formula & case & method & remark & result \\
\hline
α-cristobalite SiO$_{2}$(101) slab with 4.9 single Si–OH groups per square nanometer of surface & reaction O-H* + Ti(C5Me5)(OMe)3 → O-Ti(OMe)3* + C5Me5H (first ligand exchange), lateral cell size 1.63 nm² & r2SCAN+rVV10 & - & zero-point correction to the activation barrier (from the adsorbed state) -0.13 eV; zero-point correction to the transition-state energy (relative to the separated reactants) -0.12 eV; zero-point correction to the adsorption energy before reaction 0.01 eV; zero-point correction to the reaction energy (from the separated reactants to the separated products) 0.02 eV \\
Br-covered Ge(111) with one adatom bound to each topmost Ge & etch step (*Ge)3GeBr + H(g) → (*Ge)2GeHBr + *Ge• (H• breaking the Ge-Ge back bond), 1.25 nm² slab model & r2SCAN+rVV10 & the saddle may be that of another motion & zero-point correction to the activation barrier (from the adsorbed state) 0.02 eV; zero-point correction to the transition-state energy (relative to the separated reactants) 0.05 eV \\
Si(111) with every top Si atom bearing a single H & etch step Cl2(g) → Cl (on a further Si) + Cl (on a further Si), with the surface's Si-Si and Si-Si parted, and Si-H formed (the first reaction of Cl2 near the Si-Si back bond of (*Si)SiCl3; once the site has reacted with 2 HCl), A = 1.15 nm² per surface cell & r2SCAN+rVV10 & - & zero-point correction to the activation barrier (from the adsorbed state) -0.05 eV; zero-point correction to the transition-state energy (relative to the separated reactants) -0.04 eV; zero-point correction to the adsorption energy before reaction 0.01 eV; zero-point correction to the reaction energy (from the separated reactants to the product) 0.02 eV \\